Calculated properties

GaBr2 (space group C2/m) was studied in r2SCAN+rVV10, where its shortest distance from Ga to another atom equals 2.310 Å.